Q: What does r²SCAN+SOC give for the (110) surface of La2AgCu (P4/mmm) (7.9 Å film)?
A: The calculated Eg is 0.00 eV.